When Ca2LaN2 (P-3m1) (spin-orbit: if heavy) is calculated with phonons alone in r²SCAN, at 300 K, the r2SCAN electron-phonon resistivity at 300 K, SOC-corrected where applicable is 17.57 μΩ-cm and the r2SCAN electron mean free path at 300 K, including any spin-orbit correction is 28.5 nm. When Cl4Na2Sn (Fmm2) is calculated with r²SCAN+rVV10, the volume is 26.0 Å³ per atom. When La2CuSi3 (P-6m2) is calculated with r2SCAN, the rigidity modulus is 43 GPa and the Young's modulus E is 112 GPa. When Tl2InGaTe4 (P4/nbm) (temperature: 300) is calculated with Boltzmann equation in r²SCAN+rVV10, the κl,avg (300 K, phonon BTE, r2SCAN) is 0.41 W/m-K, the smallest principal value of the lattice thermal conductivity tensor at 300 K from the Boltzmann transport equation with r²SCAN is 0.24 W/m-K, the max/min LTC anisotropy at 300 K (DFT-r2SCAN + BTE) is 3.11, the r2SCAN BTE mode-averaged phonon linewidth normalized by frequency at 300 K is 6.62 % and the relative coherence contribution to the lattice thermal conductivity at 300 K (BTE, r2SCAN) is 19.70 %. When BaN4O2SrW2 (Pc) is calculated with r²SCANh, the formation energy from the elements is -1.55 eV atom⁻¹. We ran r2SCAN on AgHgPd2 (Pmmm) and found that its total magnetic moment per atom is 0.00 μB/atom. We ran Boltzmann equation in the hybrid HSE06 on TlPbCuSiO4 (P21) (remark: relaxed again to a volume 9% larger than its try's) and found that its fraction of the lattice thermal conductivity due to wave-like tunneling at 300 K with the HSE06 hybrid functional is 48 %, its lattice thermal conductivity anisotropy ratio κ_max/κ_min at 300 K (BTE, HSE06) is 1.83, its LTC in the most thermally resistive direction at 300 K from the phonon Boltzmann equation at the HSE06 level is 0.32 W/m-K, its HSE06 average phonon linewidth-to-frequency ratio at 300 K is 6.0 % and its average lattice thermal conductivity at 300 K from the Boltzmann transport equation (HSE06) is 0.47 W/m-K. We ran r2SCAN on a SbScSe(001) slab (P4/nmm) and found that its surface energy γ is 0.48 J m⁻². We ran HSE06 with spin-orbit coupling where it matters, at 300 K on AlSi8As (Pmn21) and found that its m*_DOS,e (HSE06) is 1.08 m₀. We ran r2SCAN on BaSr2Ta2Si2N8 (Pca21) and found that its total magnetic moment per atom is 0.00 μB/atom. When AsMgSb3Sn3 (Pm-3m) is calculated with r2SCAN, the total magnetic moment per atom is 0.00 μB/atom. We ran r2SCAN on B4Mn3Tc (Cmc21) and found that its volume is 8.9 Å³ per atom.